| formula | space group | system | functional | result |
|---|---|---|---|---|
| YSc2InN4 | I-4m2 | - | PBE | mh* (harmonic average over directions) 0.404 m0; polycrystalline shear modulus in the Voigt-Reuss-Hill approximation 116.8 GPa; Hill Young's modulus EH 286.0 GPa; elastic constant C11 304.3 GPa; elastic constant C12 105.1 GPa |
| AlAs4Ga5P2 | R3 | external pressure of 2 GPa | PBEsol+D3 | mh* (harmonic average over directions) 0.199 m0 |